r2SCAN+rVV10 gives SiH2(NHtBu)2 adsorbed on Ru(0001), with a full layer of H in fcc hollows (coverage 0.63 per nm², intact) (remark: at best metastable, as a reacted form is lower in r2SCAN+rVV10) a total Bader charge summed over the adsorbate atoms, net of nuclear charge of 0.33 e and an adsorbate-induced work-function shift, Δφ of -0.86 eV. r2SCAN+rVV10 predicts that Ti(NMe2)4 adsorbed on amorphous Si3N4 with 4.3 NH2 and 4.3 NH per nm² (coverage 0.86 per nm², intact) (remark: partly dissociated, with a bond stretched by over 18%; one small patch, and a learned potential made the glass; the surface is metastable, as it has a lower form; a bond of the surface opens) has a total Bader charge summed over the adsorbate atoms, net of nuclear charge of -0.04 e and a vacuum level shift upon adsorption of -0.21 eV. r2SCAN+rVV10 gives CH3 adsorbed on bare Rh(111) (coverage 1.01 per nm², intact) a total Bader charge summed over the adsorbate atoms, net of nuclear charge of -0.22 e, an adsorbate-induced work-function shift, Δφ of -0.38 eV and a modulus of the adsorbate's Hirshfeld-projected spin magnetic moment of 0.00 μ_B. r2SCAN+rVV10 gives hydroxylated α-Al$_2$O$_3$(0001) (15.3 bridging OH per nm²) with adsorbed TiCl$_4$ (0.73 intact molecules per nm²) a total Bader charge summed over the adsorbate atoms, net of nuclear charge of -0.21 e and a vacuum level shift upon adsorption of 1.96 eV.